Task: estimate the r2SCAN result for NiAs-type platinum monobismuthide in P6₃/mmc.
Answer: interband ε_2 at 0.5 eV 42, interband ε_2 at 0.75 eV 39, interband ε_2 at 1 eV 34, interband ε_2 at 1.25 eV 30, interband ε_2 at 1.5 eV 25 and interband ε_2 at 2 eV 21

Q: What does r2SCAN give for Cu₂YLa₃ in Pmc2₁?
A: The plasma frequency is 2.66 eV, the Fermi-surface rms average of v_F is 2.93 ×10⁵ m/s, the product of electrical resistivity ρ and carrier mean free path λ is 21.4 ×10⁻¹⁶ Ω m², the ħω_p,min is 1.84 eV, the largest principal plasma frequency is 3.03 eV and the resistivity–mean free path product along the best axis is 15.6 ×10⁻¹⁶ Ω m².

Task: estimate the r2SCAN result for CdPbO₃ in Pnma.
Answer: calculated band gap 0.17 eV

Task: estimate the r2SCAN+rVV10 result for La₄P₂Cl₃ in P3̄m1.
Answer: volume-normalized absorption cross section of a small nanosphere in water (400–700 nm) 13 μm²/μm³ and volume-normalized absorption cross section of a small nanosphere in water (700–1350 nm) 28 μm²/μm³

Task: estimate the r2SCAN result for Cr₃V₉B₈ in P2/m.
Answer: average volume per atom 9.5 Å³/atom

Task: estimate the r2SCAN+U result for CeNaFr₂I₆ in Fm3̄m.
Answer: mean Bader basin volume V_Bader of Fr 51.3 Å^3, mean Bader basin volume V_Bader of Na 9.8 Å^3, mean Bader basin volume V_Bader of Ce 21.9 Å^3 and mean Bader basin volume V_Bader of I 57.7 Å^3

Task: estimate the r2SCAN+rVV10 result for Rb₂SiSe₄ in C2/m.
Answer: average volume per atom 32.0 Å³/atom

Task: estimate the r2SCAN result for NiIrIn2 in P4/mmm.
Answer: Ni 3d PDOS at E_F (states/eV/Ni atom) 0.41, Ir 5d PDOS at E_F (states/eV/Ir atom) 0.34, In 5s PDOS at E_F (states/eV/In atom) 0.026 and In 5p PDOS at E_F (states/eV/In atom) 0.16